We ran PET-OMAD-S (machine-learned potential) on IrPtCuGa in F4̄3m and found that its ΔHf is -0.31 eV atom⁻¹.
When CsBiS₂ in R3m is calculated with SCAN, the ΔHf is -0.84 eV atom⁻¹.
When Ga₃PO₇ in R3m is calculated with PBEsol, the ΔHf is -2.06 eV atom⁻¹.
We ran PET-OMat-S (machine-learned potential) on Sc4GaAs5 in Imm2 and found that its ΔHf is -0.73 eV atom⁻¹.